1. CsAgO in I4/mmm: r2SCAN electron effective mass 0.43 electron masses
2. Pb2SSe in Amm2: revPBE (remark: doubtful) electron effective mass 0.16 electron masses
3. Sn2ZrTiO6 in Amm2: PBE (remark: doubtful) electron effective mass 1.06 electron masses
4. B-Ta2O5: r2SCAN electron effective mass 1.98 electron masses
5. K3TaNb2O9 in Cm, +1% biaxial strain in the (001) plane: PBEsol electron effective mass 0.48 electron masses
6. Ga4AlP5 in I-4, tetragonal, on the lattice of Ga4AlAs5: PBEsol electron effective mass 0.08 electron masses
7. Ga3PAsSb in Imm2, orthorhombic, +2.4% uniaxial strain along [001]: PBE+D3 electron effective mass 0.04 electron masses
8. Sc2GaAlO6 in R3, rhombohedral: r2SCAN (remark: doubtful) electron effective mass 0.74 electron masses
9. PbMgSSe in R3m, rhombohedral: GLLB-SC electron effective mass 0.44 electron masses
10. In5AlAs6 in P-4m2, tetragonal, at 6 GPa: PBEsol electron effective mass 0.03 electron masses
11. BNbO4 in I41/amd, +4.5% shear strain between [110] and [001]: PBE (remark: doubtful) electron effective mass 7.62 electron masses
12. YSc2Ga2N5 in Imm2, orthorhombic, +1.6% uniaxial strain along [001], other dimensions held: r2SCAN electron effective mass 0.36 electron masses
13. Sn3SiC4 in P-43m, cubic, -1.6% biaxial strain in the (001) plane: LDA electron effective mass 0.44 electron masses
14. ScInN2 in P4/mmm, tetragonal: PBEsol electron effective mass 0.12 electron masses
15. Cu4ICl3 in P-43m, -1% biaxial strain in the (111) plane: GLLB-SC electron effective mass 0.27 electron masses
16. MgIn2HfO6 in P-3m1, +2.25% uniaxial strain along [11-20], other dimensions held: r2SCAN electron effective mass 0.33 electron masses
17. Tl2MgZnH6 in Fm-3m, cubic, +2.4% biaxial strain in the (110) plane: mBJ electron effective mass 0.31 electron masses
18. Ge2ZnO3 in C2/m, monoclinic: LDA (remark: doubtful) electron effective mass 0.79 electron masses
19. LiTl2Bi3Se6 in C2/m: RPBE electron effective mass 0.18 electron masses
20. Zn2SSe in P3m1, -3% biaxial strain in the (0001) plane: MS2 electron effective mass 0.16 electron masses
21. Cu4In3AlO8 in P2/m, monoclinic, at 4 GPa: r2SCAN electron effective mass 0.52 electron masses
22. HfGeTi2O8 in Pmm2, orthorhombic, -2% biaxial strain in the (001) plane: r2SCAN+rVV10 (remark: doubtful) electron effective mass 4.08 electron masses
23. Ba3HfTi2O9 in P4/mmm: PBE electron effective mass 0.68 electron masses
24. HfZrO4 in Pc, monoclinic: WC electron effective mass 1.91 electron masses